DFT results

According to r2SCAN, La2CuRuO6 (P-1) has a degree of spin polarisation of a current flowing in the best direction of 0.0 %, a largest altermagnetic band splitting of 0.00 eV and an average altermagnetic spin splitting of 0.000 eV.
According to r2SCAN, TlCuMnS2 (I-4m2) has a degree of spin polarisation of a current flowing in the best direction of 0.0 %, a largest altermagnetic band splitting of 0.00 eV and an average altermagnetic spin splitting of 0.000 eV.
According to r2SCAN, NaMn2PO (P4mm) has a degree of spin polarisation of a current flowing in the best direction of 0.0 %, a largest altermagnetic band splitting of 0.00 eV, an average altermagnetic spin splitting of 0.000 eV and an energy gain of the most stable altermagnetic configuration over the lowest non-altermagnetic one of -0.4 meV per magnetic atom.
According to r²SCAN+U, Li2Co3MnO8 (R-3m) has a degree of spin polarisation of a current flowing in the best direction of 0.0 %, a largest altermagnetic band splitting of 0.00 eV and an average altermagnetic spin splitting of 0.000 eV.
At the r2SCAN level, lacunar spinel GeV4S8 shows a degree of spin polarisation of a current flowing in the best direction of 0.0 %, a largest altermagnetic band splitting of 0.00 eV, an average altermagnetic spin splitting of 0.000 eV and an energy gain of the most stable altermagnetic configuration over the lowest non-altermagnetic one of -9.8 meV per magnetic atom.
According to r²SCAN+U, VSbO4 (I41md) has a degree of spin polarisation of a current flowing in the best direction of 0.0 %, a largest altermagnetic band splitting of 0.00 eV, an average altermagnetic spin splitting of 0.000 eV and an energy gain of the most stable altermagnetic configuration over the lowest non-altermagnetic one of -27.5 meV per magnetic atom.
According to r2SCAN, Rb2TcF6 (P-3m1) has a degree of spin polarisation of a current flowing in the best direction of 0.0 %, a largest altermagnetic band splitting of 0.00 eV and an average altermagnetic spin splitting of 0.000 eV.
According to r2SCAN, Sr2CuO2(CO3) (P-42_1m) has a degree of spin polarisation of a current flowing in the best direction of 0.0 %, a largest altermagnetic band splitting of 0.00 eV, an average altermagnetic spin splitting of 0.000 eV and an energy gain of the most stable altermagnetic configuration over the lowest non-altermagnetic one of -0.4 meV per magnetic atom.
According to r²SCAN+U, LiNiO2 (C2/c) has a degree of spin polarisation of a current flowing in the best direction of 0.0 %, a largest altermagnetic band splitting of 0.00 eV, an average altermagnetic spin splitting of 0.000 eV and an energy gain of the most stable altermagnetic configuration over the lowest non-altermagnetic one of -5.9 meV per magnetic atom.
According to r²SCAN+U, CdI2-type VBr2 has a degree of spin polarisation of a current flowing in the best direction of 0.0 %, a largest altermagnetic band splitting of 0.00 eV and an average altermagnetic spin splitting of 0.000 eV.
At the r²SCAN+rVV10 level, CsReF6 (P-1) shows a degree of spin polarisation of a current flowing in the best direction of 0.0 %, a largest altermagnetic band splitting of 0.00 eV and an average altermagnetic spin splitting of 0.000 eV.
At the r²SCAN+rVV10 level, AlRuO4 (C2/m) shows a degree of spin polarisation of a current flowing in the best direction of 0.0 %, a largest altermagnetic band splitting of 0.00 eV and an average altermagnetic spin splitting of 0.000 eV.
According to r²SCAN+U+rVV10, RbVBr3 (P6_3/mmc) has a degree of spin polarisation of a current flowing in the best direction of 0.0 %, a largest altermagnetic band splitting of 0.00 eV, an average altermagnetic spin splitting of 0.000 eV and an energy gain of the most stable altermagnetic configuration over the lowest non-altermagnetic one of -0.9 meV per magnetic atom.
At the r²SCAN+U level, K3Mg2Cr2F12 (C2/c) shows a degree of spin polarisation of a current flowing in the best direction of 0.0 %, a largest altermagnetic band splitting of 0.00 eV, an average altermagnetic spin splitting of 0.000 eV and an energy gain of the most stable altermagnetic configuration over the lowest non-altermagnetic one of -29.6 meV per magnetic atom.
At the r2SCAN level, IrO2F2 (P2_1/c) shows a degree of spin polarisation of a current flowing in the best direction of 0.0 %, a largest altermagnetic band splitting of 0.00 eV, an average altermagnetic spin splitting of 0.000 eV and an energy gain of the most stable altermagnetic configuration over the lowest non-altermagnetic one of -1.9 meV per magnetic atom.
According to r²SCAN+U, MnFe2Sb3O12 (I4_1md) has a degree of spin polarisation of a current flowing in the best direction of 0.0 %, a largest altermagnetic band splitting of 0.00 eV, an average altermagnetic spin splitting of 0.000 eV and an energy gain of the most stable altermagnetic configuration over the lowest non-altermagnetic one of -7.3 meV per magnetic atom.